Calculated properties

Calculations on PH3 on Si-terminated tetragonal MoSi2(112) with rev-vdW-DF2 yield a ΔZPVE on adsorption of 0.07 eV, a net atoms-in-molecules (AIM) charge of the adsorbate of 0.02 e, a Δφ on adsorption at 1.24 nm² per adsorbate of -0.84 eV and a wavenumber of the stiffest harmonic adsorbate mode of 2368 cm-1.

Calculations on C on O's site next to Sn on Si's site in alpha-quartz SiO2 (P3221) (charge -1, spin 1/2, about C1 symmetry, nucleus: O with 2 Si at 1.60 to 1.61 Å, 2.86 Å from the atom with the most spin) with HSE06 yield a ¹⁷O A_iso of -6.79 MHz, a ¹⁷O dipolar hyperfine coupling T (A∥ = a_iso + 2T) of -1.68 MHz, a ¹⁷O nuclear quadrupole coupling e²Qq/h of -5.77 MHz, a ηQ of 0.20, a Voronoi spin population of the atom of 0.013 electrons and a net s-electron spin within the atom's projector augmented-wave sphere of 0.001 electrons.